First-principles data

PET-OMAD-S+D3(BJ) (machine-learned potential) predicts that antimony selenoiodide (SbSeI) (Pnma, orthorhombic) (-0.5% uniaxial strain along [100]) has a strain energy per atom of 0.079 meV/atom and a uniaxial stress (tension positive) of -0.184 GPa.
PET-OMAD-S (machine-learned potential) predicts that 24R-silicon carbide (R3m, rhombohedral) (-3% biaxial strain in the (0001) plane) has a strain energy per atom of 35.01 meV/atom and a half-trace of the in-plane stress tensor (compression negative) of -19.02 GPa.
DFT-PBEsol gives TaAs (I41md) (-0.8% biaxial strain in the (001) plane) a strain energy per atom of 2.216 meV/atom and a half-trace of the in-plane stress tensor (compression negative) of -2.694 GPa.
DFT-PBEsol predicts that ordered In0.5GaAl0.5O3 (R3, rhombohedral) (+1.5% uniaxial strain along [0001]) has a strain energy per atom of 1.611 meV/atom and a uniaxial stress (tension positive) of 3.887 GPa.
DFT-PBE gives RuNiGe2 (P21, monoclinic) (+3% biaxial strain in the (010) plane) a strain energy per atom of 15.71 meV/atom and a half-trace of the in-plane stress tensor (compression negative) of 5.974 GPa.
PET-OMAD-S (machine-learned potential) gives Mo3AlC2 MAX phase (+2.4% biaxial strain in the (0001) plane) a strain energy per atom of 11.15 meV/atom and a half-trace of the in-plane stress tensor (compression negative) of 5.917 GPa.
DFT-PBEsol predicts that wurtzite cadmium selenide (+0.75% biaxial strain in the (0001) plane) has a strain energy per atom of 0.707 meV/atom and a half-trace of the in-plane stress tensor (compression negative) of 0.625 GPa.
DFT-PBEsol predicts that Zr3Mo2AlN6 (P3m1, trigonal) (-3% uniaxial strain along [0001]) (remark: doubtful) has a strain energy per atom of 17.27 meV/atom.
PET-OMat-S (machine-learned potential) predicts that MgGeN2 (R3m) (+1.5% biaxial strain in the (0001) plane) has a strain energy per atom of 4.999 meV/atom and a half-trace of the in-plane stress tensor (compression negative) of 4.272 GPa.
PET-MAD-S 1.6 (machine-learned potential) gives Hf4TiC2N3 (R3m, rhombohedral) (+0.75% uniaxial strain along [0001]) a strain energy per atom of 0.670 meV/atom and a uniaxial stress (tension positive) of 2.546 GPa.
GFN1-xTB (tight binding) gives W4S3Se5 (P3m1) (-2% biaxial strain in the (0001) plane) a strain energy per atom of 10.18 meV/atom and a half-trace of the in-plane stress tensor (compression negative) of -4.666 GPa.
CHGNet 0.3.0 (machine-learned potential) gives TiTa (Cmmm, orthorhombic) (+2.4% uniaxial strain along [100], other dimensions held) a strain energy per atom of 4.490 meV/atom and a uniaxial stress (tension positive) of 3.462 GPa.
PET-MAD-S 1.6+D3(BJ) (machine-learned potential) gives Cs4BiTaCl12 (R-3m, rhombohedral) (-1% biaxial strain in the (0001) plane) a strain energy per atom of 0.460 meV/atom and a half-trace of the in-plane stress tensor (compression negative) of -0.245 GPa.
DFT-PBEsol gives MgTiNi2Bi2 (R3m, rhombohedral) (+2% biaxial strain in the (0001) plane) a strain energy per atom of 8.035 meV/atom and a half-trace of the in-plane stress tensor (compression negative) of 3.460 GPa.
PET-OMat-S (machine-learned potential) predicts that rock-salt ScN (Fm-3m) (-3.6% uniaxial strain along [110], other dimensions held) has a strain energy per atom of 20.28 meV/atom and a uniaxial stress (tension positive) of -16.21 GPa.
PET-OMat-S+D3(BJ) (machine-learned potential) gives YGdO3 (P3m1, trigonal) (-2% uniaxial strain along [1-100]) a strain energy per atom of 1.499 meV/atom and a uniaxial stress (tension positive) of -1.845 GPa.
MACE-MPA-0 (machine-learned potential) gives Mn3Co3S8 (R-3m, rhombohedral) (+2.4% biaxial strain in the (0001) plane, other dimensions held) a strain energy per atom of 9.717 meV/atom and a half-trace of the in-plane stress tensor (compression negative) of 3.923 GPa.
DFT (LDA) predicts that PbSn2O3 (P4/nmm, tetragonal) (+1.5% uniaxial strain along [001]) has a strain energy per atom of 0.377 meV/atom and a uniaxial stress (tension positive) of 0.453 GPa.
DFT-PBE predicts that OsGe (P213, cubic) (+1.6% biaxial strain in the (111) plane) has a strain energy per atom of 9.118 meV/atom and a half-trace of the in-plane stress tensor (compression negative) of 5.861 GPa.
SevenNet-l3i5 (machine-learned potential) gives Ta2NbN3 (P-62m, hexagonal) (+2% uniaxial strain along [0001]) a strain energy per atom of 6.916 meV/atom and a uniaxial stress (tension positive) of 9.570 GPa.
Tersoff (force field) gives Ge5Si7 (Cm) (+0.5% biaxial strain in the (001) plane) a strain energy per atom of 0.487 meV/atom and a half-trace of the in-plane stress tensor (compression negative) of 0.757 GPa.
revPBE+D3(BJ) gives wurtzite aluminum arsenide (+3% biaxial strain in the (0001) plane) a strain energy per atom of 20.52 meV/atom and a half-trace of the in-plane stress tensor (compression negative) of 4.739 GPa.
DFT-PBE gives zinc-blende CuCl (F-43m) (+1.5% biaxial strain in the (110) plane, other dimensions held) a strain energy per atom of 2.432 meV/atom and a half-trace of the in-plane stress tensor (compression negative) of 1.515 GPa.
DFT-PBE gives ordered Cd0.8Hg0.2Se0.4Te0.6 (Imm2, orthorhombic) (+0.5% biaxial strain in the (100) plane) a strain energy per atom of 0.327 meV/atom and a half-trace of the in-plane stress tensor (compression negative) of 0.309 GPa.